Computed values

Gd3AlC (space group Pm-3m)
functional: PBEsol+U
density of states N(E) averaged over approximately EF ± 0.2 eV: 0.617 states/eV per atom
spin polarization near the Fermi level: -27.10 %
maximum local spin moment: 6.916 μB